First-principles data

[r2SCAN] La2Zn6Ge3 (space group No. 189), (10-10) slab, 19.7 Å film: surface energy = 1.12 J/m²
[HSE06] Pb4SnSTe4 (space group No. 12), neutral native Sn interstitial, 30-atom cell, from the pure elements (remark: doubtful: it includes the strain energy of another functional's geometry): formation energy = 2.54 eV